Simulation summary

| formula | space group | theory | result |
|---|---|---|---|
| Mg1 N3 Sc1 Zr1 | C2/m | DFT (r2SCAN) | shear modulus μ 147 GPa; elastic modulus (E) 355 GPa |
| ScCoNi3As4 | P3m1 | r2SCAN+rVV10 | atomic volume 14.9 Å³/atom |